First-principles data

Calculations on an O atom (neighbours Ga at 1.89 Å (which has 4 O), Zn at 1.89 Å (2 O), Zn at 1.97 Å (4 O); 3.33 Å from the defect) at an O vacancy (charge +1; the missing O was bonded to 2 In and 1 Zn; nearest metals Zn at 1.9 Å, In at 2.3 Å, In at 2.5 Å, Ga at 3.1 Å and Ga at 3.8 Å) in InGaZnO4 in a low-density amorphous state at 5.24 g/cm³ with r2SCAN (remark: not checked against measurements; a learned potential made the glass; this form is never the stable one in HSE06) yield a ¹⁷O a_iso of -51.9 MHz, a smallest-magnitude principal value of the ¹⁷O hyperfine tensor of -42.9 MHz, an intermediate-magnitude principal value of the ¹⁷O hyperfine tensor of -44.2 MHz and a principal value of A(¹⁷O) with the largest magnitude of -68.5 MHz.